Calculated properties

| crystal | space group | functional | result |
|---|---|---|---|
| RbTl3Br6 | P21/c | r²SCAN+rVV10 | E_f -1.01 eV atom⁻¹ |
| Ga3Mg2Mo | Cmcm | r2SCAN | real part of the dielectric function at 633 nm 10; imaginary part of the dielectric function at 633 nm 18 |
| GeTe5Tl2 | P4/mbm | r²SCAN+rVV10 | number of 5s electrons per tellurium atom in filled states 1.8; occupied Te 5s band center relative to the Fermi level -11.17 eV; number of 5p electrons per tellurium atom in filled states 4.1; occupied Te 5p band center relative to the Fermi level -2.75 eV |
| GaNSr | P4/nmm | r2SCAN | Ga quadrupolar coupling magnitude 86.5 MHz; highest zero-field quadrupole resonance frequency of the Ga nuclei 43.3 MHz; nitrogen electric field gradient (Vzz) 1.79 ×10²¹ V/m²; ηQ(N) 0.00; N quadrupolar coupling magnitude 0.885 MHz; highest zero-field quadrupole resonance frequency of the N nuclei 0.664 MHz |
| K3NpO4(OH)2 | Pccn | r2SCAN | average partial charge on potassium by Bader partitioning 0.86 e; average partial charge on neptunium by Bader partitioning 2.91 e; average partial charge on oxygen by Bader partitioning -1.11 e; average partial charge on hydrogen by Bader partitioning 0.57 e |
| Ge4La2PdZn3 | P-4m2 | r2SCAN | number of 5d electrons per lanthanum atom in filled states 2.3; occupied La 5d band center relative to the Fermi level -2.82 eV; number of 4f electrons per lanthanum atom in filled states 0.2; occupied La 4f band center relative to the Fermi level -1.76 eV; number of 4d electrons per palladium atom in filled states 9.3; occupied Pd 4d band center relative to the Fermi level -3.29 eV |
| Cl8Cu2MnPb | P-1 | r²SCAN+U+rVV10 | magnetization 0.12 T; DOS spin polarization at EF 100 % |
| Al5Ba5Ga | P-6m2 | r2SCAN | density of states at the Fermi energy 0.49 per eV per atom |
| Cu4NiRh | P4/mmm | r2SCAN | Ni–Cu nearest-neighbor distance 2.47 Å; NN Cu–Cu separation 2.52 Å; NN Rh–Rh separation 2.58 Å |
| Sc2MnIn | P4/mmm | r2SCAN | unscreened free-carrier plasma energy ħω_p 3.97 eV; smallest principal Drude plasma energy ħω_p 3.18 eV; energy of the lowest plasmon mode 13.14 eV; solar-weighted absorptance of an optically thick sample 47 %; T_vis of a 10 nm film 31 %; spectral width of the indefinite-permittivity range 0.00 eV |
| Au3Ca2Ga4In | P-4m2 | r2SCAN | C11 105 GPa; C12 52.2 GPa; C13 71.3 GPa; C33 117 GPa; C44 26.9 GPa; C66 24.6 GPa |
| Cl4EuRb2 | I4/mmm | r²SCAN+rVV10 shifted to the HSE06 gap | static refractive index n(0) 1.58; ε∞ 2.49; optical constant n at 589 nm 1.61; birefringence in the long-wavelength limit 0.019; refractive-index anisotropy at 589 nm 0.034; direct absorption edge (α = 1 μm⁻¹) 2.93 eV |